Computed values

Q: What does GGA-PBEsol give for RuCoZr2Si2 [C2/m]?
A: The elastic Debye temperature θD is 507.5 K.

Q: What does r2SCAN meta-GGA give for Cd6BeS7 [R3]?
A: The elastic Debye temperature θD is 250.4 K.

Q: What does HSE06 hybrid DFT give for TiWCa2O6 [C2/m]?
A: The elastic Debye temperature θD is 550.2 K.

Task: estimate the r2SCAN meta-GGA result for CuRh2Hf [P4/mmm].
Answer: elastic Debye temperature θD 362.6 K

Q: What does GGA-PBEsol give for W3V2Nb3 [Immm]?
A: The elastic Debye temperature θD is 346.2 K.

Q: What does GGA-PBEsol give for NiOs2W [P4/mmm]?
A: The elastic Debye temperature θD is 434.3 K.

Task: estimate the GGA-PBEsol result for Ga3Nb2Ti [Cmmm].
Answer: elastic Debye temperature θD 353.5 K

Task: estimate the r2SCAN meta-GGA result for ZnInPSe [R3m].
Answer: elastic Debye temperature θD 287.9 K

Q: What does GGA-PBEsol give for Cd2CuC10N4O8H14Cl4 [P-1]?
A: The elastic Debye temperature θD is 262.5 K.

Q: What does r2SCAN meta-GGA give for NiRuIrMgC [Pmmm]?
A: The elastic Debye temperature θD is 456.5 K.

Q: What does r2SCAN meta-GGA give for Al6Zn6Y2La [Fmmm]?
A: The elastic Debye temperature θD is 400.9 K.

Q: What does GGA-PBEsol give for CuPbO2 [Cmmm] (keeping the CaCuO2 lattice)?
A: The elastic Debye temperature θD is 301.5 K.

Task: estimate the r2SCAN meta-GGA result for Zn2BaCs2Te4 [C2/m].
Answer: elastic Debye temperature θD 141.3 K

Task: estimate the r2SCAN meta-GGA result for Pt4ZrHfTi2La2 [C222] (keeping the La2Sc2HfZrPt4 lattice).
Answer: elastic Debye temperature θD 218.5 K

Q: What does GGA-PBEsol give for Pd3ZrGe2Si2 [Pm]?
A: The elastic Debye temperature θD is 266.0 K.

Q: What does HSE06 hybrid DFT give for Sc2SnSb [Cmcm]?
A: The elastic Debye temperature θD is 296.0 K.